Crystal & Space group & System & Theory & Remark & Charge transition level ε(-1/-3) at the dislocation core, relative to the bulk VBM [eV] \\
\hline
cubic GaSb & No. 216 & Te_Sb at the Sb core of the 90° Shockley partial dislocation, Burgers vector 1/6⟨112⟩, line along ⟨110⟩, glide plane (111), core structure: glide set, with the double-period reconstruction, one defect per 17.3 Å of line & r2SCAN & not checked against measurements; includes the potential of a charged line, which depends on the cell & 0.24 \\